bare Mo(110), reaction [C6H13S]* + MoO2Cl2 → Cl* + [C6H13S]MoO2Cl* at a full inhibitor layer of hexanethiol (bound by HexSH → C6H13S* + ½ H2; 5.9 per nm²), 1.54 nm² cell by rev-vdW-DF2//r2SCAN+rVV10 (remark: not checked against measurements; other bonds change too; the top may be a constrained point on the way into the layer) → energy of the transition state with respect to the separated reactants 2.03 eV